{"compound": "amorphous Al2O3 on an amorphous InGaZnO4 substrate", "system": "O vacancy with 2 N in place of 2 O beside it (charge +2; 0.6 Å into the amorphous Al2O3 from the interface; nearest its centre are N at 0.5 Å, N at 1.1 Å and Al at 1.8 Å) in a stack", "method": "PBEsol on HSE06 geometries", "remark": "atoms' shifts narrowly missed their lab check; one small model of the interface; includes a wider rearrangement of the stack; an unsure alignment; atoms move off their sites", "initial-state O 1s BE with the defect minus that without it, for one atom 2.7 Å from the defect center [eV]": 0.31, "initial-state Al 2p BE with the defect minus that without it, for one atom 2.7 Å from the defect center [eV]": 0.28, "initial-state In 3d BE with the defect minus that without it, for one atom 2.8 Å from the defect center [eV]": 0.42, "initial-state O 1s BE with the defect minus that without it, for one atom 3.1 Å from the defect center [eV]": 0.70, "initial-state O 1s BE with the defect minus that without it, for one atom 3.3 Å from the defect center [eV]": 0.44, "initial-state O 1s BE with the defect minus that without it, for one atom 3.4 Å from the defect center [eV]": 0.63}
{"compound": "clean Ta-terminated θ-TaN(0001)", "system": "ordered monolayer of the carboxylic acid C19H38O2 (R-COOH → RCOO* + ½ H2, R = octadecyl), molecules packed at 5.38 per nm², 2 to a cell", "method": "rev-vdW-DF2", "remark": "this kind of calculation missed its lab check; such changes were mostly too negative; a carboxylate has bent over, and binds through its carbon too", "ΔWF upon coating [eV]": -1.70}